Simulation summary

We ran RPBE//rev-vdW-DF2 on Co(C2H5)Cl adsorbed on Co(0001) (remark: the same calculation in rev-vdW-DF2 missed its lab check) and found that its formation energy w.r.t. Co(s) + CH4(g) + HCl(g) + H2(g) is 1.64 eV.
When the dissociative (e,2e) reaction of gas-phase MoH6 leading to atomic H and rearranged MoH5⁺ is calculated with r²SCAN-D4//ωB97X-D3(BJ) (remark: not checked against measurements), the thermodynamic threshold (T = 0 K) is 10.23 eV.
We ran ωB97X-D3(BJ) on gaseous TeO2F⁻ (singlet, anion of: fluorodioxotellurium) and found that its Te Hirshfeld charge is 0.43 e, its Hirshfeld atomic charge of each O is -0.55 e and its F Hirshfeld charge is -0.33 e.
We ran PBE0-D3(BJ)//ωB97X-D3(BJ) on the gas-phase ion-pair formation e⁻ + AlF2(NH2) → AlF2⁺ + NH2⁻ + e⁻ (remark: not checked against measurements) and found that its thermodynamic threshold (T = 0 K) is 12.66 eV.